Within DFT (r2SCAN), the (11-20) surface of Sn5SeTe4 (R-3m) (4.4 Å film) (remark: doubtful: it includes the strain energy of another functional's geometry) is found to have a surface energy of 0.2 J/m².

ordered W0.5Mo0.5Si2(100) (Cmmm, orthorhombic) (9.1 Å film) was studied in DFT-PBE, where its surface energy equals 2.2 J/m².